Calculated properties

According to rVV10, O1-NiO2 (space group P-3m1) (remark: doubtful: it relaxed to a cell whose proportions differ from the given one's by over 8%; without LO-TO splitting) has a top zone-centre optical mode of 617 1/cm.

At the r2SCAN meta-GGA level, CdSe4SnZn (space group I-4) (+2% (001) biaxial strain, out-of-plane dimension fixed) shows a ΔE vs. the undeformed cell of 4.876 meV atom⁻¹ and a ⟨σ∥⟩ (tension positive) of 1.361 GPa.

At the GGA-PBEsol level, CsKLi2Se4Zr (space group P2) ([100] axis strained uniaxially by -1%) shows an atomic volume of 29.5 A^3/atom.

According to optB88-vdW, AsCsMg4P2 (space group P4/mmm) has a directionally averaged hole effective mass (harmonic mean) of 0.646 m0.

According to B3PW91, SnSi7 (space group Cm) (-1.6% biaxial strain in the (001) plane) has a calculated band gap Eg of 1.11 eV.

At the HSE06 hybrid DFT level, Cu2ScY (space group Fm-3m) shows a mean density of states in a window of roughly ±0.2 eV centred on EF of 0.487 states/eV per atom, an average electron speed at the Fermi level of 5.858 10⁵ m/s, a polycrystalline shear modulus in the Voigt-Reuss-Hill approximation of 29.65 GPa, a Hill-averaged Young's modulus of 78.70 GPa, a c11 of 122.2 GPa and a c12 of 52.70 GPa.

According to MACE-MPA-0 (machine-learned potential), Cu3Mg2Si (space group R-3m) has a lowest Γ-point phonon frequency excluding acoustic modes (imaginary reported as negative) of 96.23 1/cm.

According to GLLB-SC, ordered Mg0.5Hg0.5S (space group R-3m) has an effective mass of electrons of 0.31 m0.